* SiO2 on Si(001), Si atom (bonded to 3 O at 1.58 to 1.59 Å and 1 F at 1.68 Å; bonded to the added F; 1.4 Å into the amorphous SiO2 from the interface) at a regular Si-Si bond with added F (charge +1; 0.2 Å into the amorphous SiO2 from the interface) in a stack: r2SCAN ΔSCF on HSE06 geometries (remark: atoms' shifts narrowly missed their lab check; one small model of the interface; the frozen core made Si's shifts 12% too large in test molecules; includes this model's interface dipole) binding-energy shift of the Si 2p photoemission line from its mean position in the defect-free Si interior 5.57 eV